DFT results

PW91 gives the (10-10) surface of HfSi (P63/mmc) (6.4 Å film) a surface energy γ of 1.40 J/m². revPBE predicts that the (001) surface of TiB (Pnma) (9.1 Å film) (remark: doubtful: it includes the strain energy of another functional's geometry) has a surface energy γ of 3.12 J/m². rev-vdW-DF2 gives the (111) surface of LuPd3 (Pm-3m) (9.3 Å film) (remark: doubtful: it includes the strain energy of another functional's geometry) a surface energy γ of 1.75 J/m². DFT-PBE gives monoclinic GaAlO$_{3}$ (100) (C2/m, No. 12) (5.9 Å film) (remark: doubtful: it includes the strain energy of another functional's geometry) a surface energy γ of 0.38 J/m². SevenNet-l3i5 (machine-learned potential) gives beta-tungsten diphosphide (010) (16.6 Å film) a surface energy γ of 0.79 J/m². AM05 gives MoWGeSi$_{3}$ (010) (Amm2, No. 38) (9.1 Å film) (remark: doubtful: it includes the strain energy of another functional's geometry) a surface energy γ of 2.42 J/m². PBE+D3(BJ) gives B4 zinc(II) oxide (10$\bar{1}$0) (8.4 Å film) (remark: doubtful: it includes the strain energy of another functional's geometry) a surface energy γ of 1.18 J/m². DFT-r2SCAN predicts that cotunnite lead difluoride (001) (15.7 Å film) (remark: doubtful: it includes the strain energy of another functional's geometry) has a surface energy γ of 0.24 J/m². DFT-PBEsol predicts that β-YDS (110) (5.4 Å film) has a surface energy γ of 1.14 J/m². MACE-MPA-0 (machine-learned potential) gives In$_{2}$Ir (010) (Fddd, No. 70) (10.0 Å film) a surface energy γ of 0.85 J/m². PET-OMAD-S+D3(BJ) (machine-learned potential) gives Mo$_{2}$WSi$_{6}$ (001) (C222, No. 21) (13.2 Å film) a surface energy γ of 2.73 J/m². DFT-PBEsol gives CrTiC$_{2}$ (11$\bar{2}$0) (R$\bar{3}$m, No. 166) (8.8 Å film) a surface energy γ of 3.07 J/m².